Simulation summary

DFT-r2SCAN predicts that cubic PuRh3 (space group Pm-3m, No. 221) ((111) biaxial strain, ε = +2.4%) has a density of states within about 0.2 eV of the Fermi level of 2.574 states/eV per atom, a mean Fermi velocity of 1.542 10⁵ m/s, an energy relative to the unstrained cell of 16.10 meV/atom and a mean in-plane stress, positive in tension of 6.470 GPa. DFT (LDA) gives Ti2Co3Cu (space group R-3m) a density of states within about 0.2 eV of the Fermi level of 1.620 states/eV per atom, a spin polarisation near the Fermi level of -36.14 % and a largest spin moment on one atom of 0.636 μB. GW (G₀W₀@PBEsol) predicts that cubic TiCo (space group Pm-3m, No. 221) (-2.4% axial strain in the [111] direction) has a density of states within about 0.2 eV of the Fermi level of 0.697 states/eV per atom and a spin polarisation near the Fermi level of 60.78 %. DFT-r2SCAN gives trigonal Nb2Ta3Mo4 (space group P-3m1, No. 164) a density of states within about 0.2 eV of the Fermi level of 0.744 states/eV per atom.